DFT results

Compound; Space group; System; Method; Result
SrCuSb2O5; R-3; -; r2SCAN; "mass per unit volume 5.64 g/cm^3; energy above the convex hull of competing phases 76 meV atom⁻¹; cohesive energy Ec 4.52 eV/atom; Fermi-level density of states 0.03 per eV per atom"
Ru3GaGe2; P4/mmm; (001) surface; r2SCAN; surface energy σ 1.75 J m⁻²
BeRh2SiS6; P2_1/c; nonmagnetic calculation; r2SCAN+rVV10; formation enthalpy -0.67 eV/atom
MgMo2O4; Fd-3m; -; r2SCAN+U; mass per unit volume 5.49 g/cm^3
Pd2Hg3; I4/mmm; -; r2SCAN+rVV10; magnetic moment 0.00 Bohr magnetons per atom
Zr2AuIn2; I4_1/amd; -; r2SCAN; "mass per unit volume 8.92 g/cm^3; energy above the convex hull of competing phases 86 meV atom⁻¹; cohesive energy Ec 4.38 eV/atom; Fermi-level density of states 0.39 per eV per atom"
FeB2; P6_3/mmc; -; r2SCAN; "max. atomic moment 0.90 Bohr magnetons; saturation magnetization 0.00 T; magnitude of the spin polarisation of the Fermi-level density of states 0.00 %; energy of the lowest non-ferromagnetic order relative to the ferromagnetic state -24 meV per magnetic atom"
SnAt2; P-3m1; -; r2SCAN; calculated Eg^dir 1.49 eV